Simulation summary

crystal & space group & system & method & remark & result \\
\hline
V2Te3 & R-3c & neutral Te-on-V antisite, 30-atom cell & HSE06 & - & net μ$_{spin}$ per cell 1.974 Bohr magnetons; maximum spin magnetic moment on a single atom 2.370 Bohr magnetons \\
RbSnBi intermetallic & P6$_{3}$mc & Ga-on-Sn substitution ($\mathrm{Ga_{Sn}}$), site fraction 1/8 & r2SCAN & doubtful: the moment doesn't fit the electron count, so bands are partly filled on this k-mesh & net μ$_{spin}$ per cell 0.778 Bohr magnetons; maximum spin magnetic moment on a single atom 0.147 Bohr magnetons \\
francium copper arsenide Fr$_{3}$Cu$_{3}$As$_{2}$ & R-3m & Sn-on-As substitution ($\mathrm{Sn_{As}}$), site fraction 1/8 & PBEsol & doubtful: the moment doesn't fit the electron count, so bands are partly filled on this k-mesh & net μ$_{spin}$ per cell 0.750 Bohr magnetons; maximum spin magnetic moment on a single atom 0.083 Bohr magnetons \\
tetragonal scheelite BiVO$_{4}$ & I4$_{1}$/a & Nb-on-Bi substitution ($\mathrm{Nb_{Bi}}$), site fraction 1/4 & r2SCAN & - & net μ$_{spin}$ per cell 2 Bohr magnetons; maximum spin magnetic moment on a single atom 0.731 Bohr magnetons \\
barium vanadium oxide BaV$_{2}$O$_{6}$ & C222 & Ti-on-vanadium substitution ($\mathrm{Ti_{V}}$) (site 1 of 2), site fraction 1/6 & r2SCAN & - & net μ$_{spin}$ per cell 1 Bohr magnetons; maximum spin magnetic moment on a single atom 0.467 Bohr magnetons \\
zinc vanadium oxide Zn$_{3}$V$_{2}$O$_{8}$ & Cmce & Ag-on-vanadium substitution ($\mathrm{Ag_{V}}$), site fraction 1/4 & r2SCAN+D3(BJ) & - & net μ$_{spin}$ per cell 4 Bohr magnetons; maximum spin magnetic moment on a single atom 0.754 Bohr magnetons \\
KEuPdO3 & C2/m & Hf substituting for Eu, 1 in 6 & r2SCAN & - & net μ$_{spin}$ per cell 31 Bohr magnetons; maximum spin magnetic moment on a single atom 6.217 Bohr magnetons \\
In4P2AsSb & P-4m2 & Si substituting for Sb, 1 in 4 & SCAN+rVV10 & doubtful & net μ$_{spin}$ per cell 0.332 Bohr magnetons; maximum spin magnetic moment on a single atom 0.102 Bohr magnetons \\
Hf$_{2}$Sn$_{2}$S$_{7}$Se & Pm & neutral S-site vacancy ($\mathrm{V_{S}}$) (site 7 of 7), 24-site supercell & r2SCAN & doubtful & net μ$_{spin}$ per cell 0.222 Bohr magnetons; maximum spin magnetic moment on a single atom 0.040 Bohr magnetons \\
In2GaAlN4 & Amm2 & neutral In vacancy, 32-atom cell & r2SCAN & - & net μ$_{spin}$ per cell 3 Bohr magnetons; maximum spin magnetic moment on a single atom 0.651 Bohr magnetons \\
bismuth indium selenide BiIn$_{3}$Se$_{6}$ & P2$_{1}$/m & Sn-on-In substitution ($\mathrm{Sn_{In}}$) (site 2 of 3), site fraction 1/12 & BEEF-vdW & doubtful & net μ$_{spin}$ per cell 0.334 Bohr magnetons; maximum spin magnetic moment on a single atom 0.063 Bohr magnetons \\
Sc$_{4}$Co$_{3}$Zn intermetallic & P4/mmm & Al-on-Zn substitution ($\mathrm{Al_{Zn}}$), site fraction 1/4 & r2SCAN & doubtful & net μ$_{spin}$ per cell 3.73 Bohr magnetons \\
NaLaNiWO$_{6}$ & P2$_{1}$/m & Pb-on-Na substitution ($\mathrm{Pb_{Na}}$), site fraction 1/4 & r2SCAN & - & net μ$_{spin}$ per cell 7 Bohr magnetons; maximum spin magnetic moment on a single atom 1.621 Bohr magnetons \\
LuTlS2 & R-3m & Cd substituting for Tl, 1 in 7 & PBEsol & doubtful & net μ$_{spin}$ per cell 0.406 Bohr magnetons; maximum spin magnetic moment on a single atom 0.106 Bohr magnetons \\
Zn$_{3}$S$_{2}$Se & P31m & Sb-on-Zn substitution ($\mathrm{Sb_{Zn}}$) (next to 4 S), 16.7% Sb doping & MVS & doubtful: the cells may be in different spin or electronic states, so their differences needn't come from the stated change & net μ$_{spin}$ per cell 0.499 Bohr magnetons; maximum spin magnetic moment on a single atom 0.190 Bohr magnetons \\
strontium aluminum oxide SrAl$_{4}$O$_{7}$ & C2/c & As-on-O substitution ($\mathrm{As_{O}}$) (site 1 of 4), site fraction 1/28 & SCAN+rVV10 & - & net μ$_{spin}$ per cell 1 Bohr magnetons; maximum spin magnetic moment on a single atom 0.339 Bohr magnetons \\